Compound	Symmetry	Case	Method	Remark	Result	observed
HgBr (mercury bromide)	I4/mmm, #139	[110]–[001] shear strain: +1.12%	LDA	-	hole mass (harmonic mean over directions) 0.649 m_e	-
intermetallic Pt$_{3}$NiCu$_{8}$	Pmmm, #47	-	MACE-MPA-0 (machine-learned potential)	-	volume 12.9 Å³/atom	-
L12 MgAg$_{3}$	-	-	LDA (VWN)+SOC	doubtful	density of states within about 0.2 eV of the Fermi level 0.281 states/eV per atom; mean Fermi velocity 12.53 10⁵ m/s	-
Co2OS	P-6m2	at 10 GPa	WC	-	calculated band gap 0.00 eV	-
W$_{2}$MoO$_{9}$ (tungsten molybdenum oxide)	P4/mmm, #123	at p = 2.5 GPa	PBE	-	density of states within about 0.4 eV of the Fermi level 0.100 states/eV per atom	-
SbB5N6	Amm2	-	PET-OMat-S+D3(BJ) (machine-learned potential)	without LO-TO splitting	highest zone-center phonon frequency 1570 cm-1	-
SnO (tin oxide)	-	two-dimensional (2D) nanosheet, both in-plane lattice constants changed by +0.8%	PBEsol	-	ionization energy 5.47 eV	-
AgCr$_{2}$ReO$_{8}$ (silver chromium rhenium oxide)	I$\bar{4}$, #82	-	PBE+U	-	calculated gap between filled and empty bands at the mesh's k-points, which can be wider than the band gap (0 if under 0.1 eV) 0.78 eV	-
Ag2PbO2	C2/c	-1% uniaxial strain along [100]	PBE	-	mean electron effective mass 0.57 m_e	-
CsLuS2O8	C2/m	+1.5% biaxial strain in the (100) plane, other dimensions held	MACE-MPA-0+D3(BJ) (machine-learned potential)	-	energy relative to the unstrained cell 1.810 meV/atom; mean in-plane stress, positive in tension 1.029 GPa	-
InGaP$_{2}$ (indium gallium phosphide)	Pmn2$_{1}$, #31	[001]–[100] shear strain: +3%	PBEsol	-	energy relative to the unstrained cell 2.055 meV/atom; shear stress 0.970 GPa	-
SnSiO$_{4}$	I$\bar{4}$, #82	-	PBEsol	doubtful	hole mass (harmonic mean over directions) 4.485 m_e	-
AlScInN$_{3}$ (aluminum scandium indium nitride)	C2/c, #15	C2 chemical order, 71% hetero-pairs	PET-OMat-S (machine-learned potential)	-	bulk modulus 197 GPa	-
Se	C2/m, #12	-	PBE+D3(BJ)	-	density 5.955 g/cm³; mean distance to the nearest neighbour 2.665 Å; lattice constant a 6.738 Å; lattice constant b 3.793 Å; lattice constant c 5.172 Å; β of the conventional cell 91.27 °	Se (metallic, P3121): density = 4.79 g/cm³ (298 K)
CuZn$_{2}$AlS$_{4}$ (copper zinc aluminum sulfide)	I$\bar{4}$2m, #121	-	PBEsol	-	mean electron effective mass 0.18 m_e	-
CO$_{2}$	Fd$\bar{3}$m, #227	-	LDA	-	density 2.365 g/cm³; mean distance to the nearest neighbour 1.359 Å; lattice constant a 6.276 Å; mean distance from the C site to its 4 nearest neighbours 1.359 Å	CO2 (solid, Pa-3): density = 1530 kg/m³ (194 K)
In$_{3}$NPAs	P3m1, #156	-0.75% [0001] uniaxial strain	PBEsol	-	density of states within about 0.2 eV of the Fermi level 0.125 states/eV per atom	-
PbMg3S4	R3m	at 4 GPa	HSE06	-	calculated smallest direct gap 2.364 eV	-
Ni2NF	P-4m2	-	LDA	-	mean Fermi velocity 1.684 10⁵ m/s	-
HfSTe	-	two-dimensional (2D) nanosheet	PBE	doubtful	work function 4.59 eV	-
SrPbCrNbO6	F-43m	-0.75% biaxial strain in the (001) plane	PBE	-	volume 12.5 Å³/atom	-
MgGeN$_{2}$	P3m1, #156	+1.6% uniaxial deformation along [0001], cell otherwise fixed	PBE	-	mean distance to the nearest neighbour 1.905 Å	-
VRuNiSi (vanadium ruthenium nickel silicide)	I$\bar{4}$m2, #119	at p = 16 GPa	rev-vdW-DF2	-	net magnetic moment 0.29 μB/atom	-
La$_{4}$InSnSi$_{4}$ (lanthanum indium tin silicide)	P4/m, #83	-	SevenNet-0 (machine-learned potential)	-	bulk modulus 60 GPa	-